First-principles data

## hexagonal Ti3Nb3GeSi2 (space group No. 189)
HSE06 results
mean density of states in a window of roughly ±0.4 eV centred on EF: 0.525 states/eV per atom
arithmetic mean of the Voigt and Reuss shear moduli: 97.38 GPa
E_VRH: 248.0 GPa
C11: 309.7 GPa
C12: 112.0 GPa
C13: 133.0 GPa

## monoclinic PtPdNi3 (space group No. 12), neutral Pd antisite on the Ni site (next to 10 Ni and 2 Pt), simulation box of 30 atoms
LDA results
mean density of states in a window of roughly ±0.4 eV centred on EF: 1.593 states/eV per atom
spin polarization around the Fermi energy: -47.30 %
total magnetic moment per cell: 14.74 μB
maximum local spin moment: 0.731 μB

## AlB2-type NbB2 (space group P6/mmm), Al substituting for B, 6.25% Al
r2SCAN+SOC results
mean density of states in a window of roughly ±0.4 eV centred on EF: 0.314 states/eV per atom

## cubic TiCu2Ga (space group No. 225), Zn substitutional on Cu, 1 in every 16 substituted
PBEsol results
mean density of states in a window of roughly ±0.4 eV centred on EF: 0.458 states/eV per atom